DFT results

| Crystal | System | Method | Surface deformation energy [eV] | Distortion energy of the adsorbate, E_dist,ads [eV] | Interaction energy of the strained adsorbate and surface in the distortion/interaction analysis [eV] | Nonlocal vdW term of the adsorption energy [eV] | Change in zero-point energy upon adsorption [eV] | Highest harmonic vibrational frequency of the adsorbate [cm-1] |
|---|---|---|---|---|---|---|---|---|
| Br2 on the Si(100)-(2×1):Cl surface, one Cl on every dimer atom | adsorbed without dissociation, 0.85/nm² | r2SCAN+rVV10 | 0.00 | 0.00 | -0.21 | -0.14 | 0.01 | 323 |
| HF adsorbed on an α-cristobalite SiO2(101) slab carrying 4.9 F per nm² | adsorbed without dissociation, 0.61/nm² | r2SCAN+rVV10 | 0.05 | 0.00 | -0.32 | -0.08 | 0.06 | 3891 |